r²SCAN run on TaMnRhPt (space group No. 47), ↑↑↓ finished: magnetization M = 0.3 μB/atom
PBEsol run on Rb2CaSe2O8 (space group No. 166), -1.5% equibiaxial strain in (0001) finished: calculated Eg (direct) = 3.661 eV